Calculated properties

compound	case	functional	remark	result
Rh/Rh via interface, fcc (111) on both sides, with 7.1 F atoms/nm² at the interface	written bottom/top, close-packed rows ∥, the two leads aligned with each other	r2SCAN	an idealized interface	mean Bader charge of the interlayer's F atoms -0.63 e; shortest F-Rh distance 2.02 Å
Ir/Ir via interface, fcc (001) on both sides, with 6.8 F atoms/nm² at the interface	stack order bottom → top, close-packed rows ∥	r2SCAN	an idealized interface; a lower structure may exist	mean Bader charge of the interlayer's F atoms -0.59 e; shortest F-Ir distance 1.99 Å